Calculated properties

Calculations on C₇Ge₄Si (P3m1) with GFN1-xTB (tight binding) (remark: without LO-TO splitting) yield a top optical phonon of 1191 cm-1. Calculations on wolframite-type magnesium molybdate (under an applied pressure of 2 GPa) with r2SCAN+D3(BJ) (remark: without LO-TO splitting) yield a top optical phonon of 917 cm-1. With r²SCAN, we obtain for Nb₃Ta₂Ti (P4/mmm) (uniaxially strained by +3% along [110]) (remark: without LO-TO splitting) a top optical phonon of 214 cm-1. With r2SCAN+D3(BJ), we obtain for SnCdF₆ (P312) (remark: without LO-TO splitting) a top optical phonon of 602 cm-1.